Calculated properties

According to PBEsol+DMFT, Zr6PdTe2 (space group P31m) has a maximum dynamically screened moment of a d shell in the paramagnetic state of 0.000 μ_B and a largest instantaneous d-shell moment m_inst of 0.889 μ_B.